Computed values

* SrTiO3 (perovskite, 8 f.u. cell, 4 Pb in place of Sr), unstressed P42mc structure, one quasi-random configuration, a ≤ b ≤ c in pseudocubic notation: PBEsol on r2SCAN+rVV10 geometries (remark: not checked against measurements) site-averaged aa component of the Ti Born effective charge tensor 6.72 e, bb component of the Born effective charge tensor averaged over Ti sites 6.72 e, mean titanium Born dynamical charge along c 5.68 e, site-averaged aa component of the O Born effective charge tensor -3.28 e, bb component of the Born effective charge tensor averaged over O sites -3.28 e, mean oxygen Born dynamical charge along c -2.94 e
* Rh(acac)(cod) adsorbed on Rh(111) precovered with 4.5 C2H5 per nm², 1.57 nm² cell, acac: acetylacetonate, cod: 1,5-cyclooctadiene: rev-vdW-DF2 (remark: this method missed its lab check on clean surfaces; it binds differently on the clean surface) ΔΔE_ads vs. clean surface (positive = weaker binding) 1.91 eV
* amorphous HfAl2O5, reaction Hf-O + NH3 → Hf-NH2 + H-O of one molecule with one Hf-O bond, lowest found in a search over such bonds: r2SCAN+rVV10 (remark: this method missed its lab check on reaction energies; a learned potential made the glass; the search is unsure in glasses with a metal) reaction energy ΔE referenced to the isolated molecule and the bare glass, negative if favorable -0.54 eV
* Ni2Al3 (P-3m1), Cu on Al's site, the lowest of the inequivalent sites: r²SCAN partial charge on copper from Bader analysis -0.37 e, local magnetic moment on Cu 0 Bohr magnetons, defect relaxation volume -2.0 Å³, minimum Cu-Ni distance 2.46 Å, minimum Cu-Al distance 2.60 Å
* bare C54-TiSi2(001), surface Ti atom (bonded to 8 Si, and to F of the adsorbate; 0.1 Å above the adsorbate-free surface's top heavy atom; one of 3 alike) beside reacted TaF5 (split into F4Ta (on Si and Ti) and F (on Ti)), coverage 0.64 per nm²: r2SCAN ΔSCF on r2SCAN+rVV10 geometries (remark: its lab check passed, but had no case like this; the thin slab distorts; the surface is metastable, as it has a lower form; other products may be lower) titanium 2p3/2 core-electron binding energy shift (ΔCEBE) from the same level in the substrate 0.82 eV, Ti 2p3/2 CLS in the initial-state approximation, relative to the substrate peak 1.14 eV, final-state (screening) contribution to the Ti 2p3/2 binding energy shift from the substrate line -0.32 eV
* 4H-SiC (P63mc), Cd on Si's site, 4H polytype, charge -1, spin 1/2, on the hexagonal site of Si, about C1 symmetry, nucleus: C with 4 Si at 1.87 to 1.89 Å, 6.41 Å from the atom with the most spin: DD-PBE0 on HSE06 geometries A_iso(¹³C) 6.43 MHz, dipolar ¹³C hyperfine coupling constant T (A∥ = a_iso + 2T) 6.10 MHz, site spin magnetisation (Voronoi-cell integration) 0.051 electrons
* Σ5 (210)[001] symmetric tilt coincidence-site-lattice boundary in CsCl-type RuAl with Ni occupying the Ru site, solute on the Ru site 2.8 Å away from the interface plane, boundary area of 1.19 nm² per solute atom: r²SCAN (remark: not checked against measurements) segregation energy relative to a substitutional site in bulk RuAl (negative = favorable segregation) 0.13 eV
* AlOF in amorphous form, ligand transfer F* + AlH(CH3)2 → H* + AlF(CH3)2, which hands H to a top Al atom (originally bonded to 4 F and 2 O), cell area 1.39 nm²: ωB97M-V//r2SCAN+rVV10 (remark: not checked against measurements; one site of one small amorphous model; the starting site has a lower form) most strongly bound state energy found, relative to the isolated reactants -2.25 eV
* amorphous GaZnO_x (Ga/Zn = 5/1), Zn atom (bonded to 4 O; to 3 O without the defect; 2.50 Å from the defect) at interstitial H (charge +1; as a hydroxyl; nearest metals Ga at 2.4 Å, Zn at 2.5 Å, Zn at 2.5 Å, Ga at 2.6 Å and Ga at 2.8 Å): r²SCAN (remark: such values missed their lab check; a learned potential made the glass) ⁶⁷Zn quadrupole coupling constant (C_Q) 25.0 MHz, asymmetry parameter of the nuclear quadrupole interaction 0.68
* Co (Fm-3m), interstitial P diffusion, ferromagnetic phase: r2SCAN on rescaled RPBE geometries (remark: not checked against measurements; this functional tends to overestimate metals' moments) 3D migration energy barrier Em without zero-point correction 0.86 eV, ZPE-corrected 3D migration barrier (ZPE from RPBE) 0.83 eV
* (001) SnF4, ligand transfer F* + AlCl(CH3)2 → CH3* + AlFCl(CH3), which hands CH3 to a top Sn atom (originally bonded to 6 F), cell area 1.65 nm²: RPBE//r2SCAN+rVV10 (remark: r2SCAN+rVV10 missed its lab check on barriers; a higher saddle may lie on the way; the barrier may be largely the molecule's release from another site) barrier height measured from the adsorbed state 0.67 eV, TS energy relative to separated reactants 0.89 eV, activation energy of the reverse reaction, measured from the adsorbed products 2.68 eV, overall barrier including desorption (largest rise from any state to a later one) 0.89 eV
* Al7BN8 (Cm), Ti interstitial (Ti_i), alloy with an ordered atomic arrangement: r²SCAN closest titanium–nitrogen distance, charge state +4 1.79 Å, closest titanium–boron distance, charge state 0 1.90 Å, closest titanium–boron distance, charge state -1 1.87 Å, closest titanium–boron distance, charge state -2 1.86 Å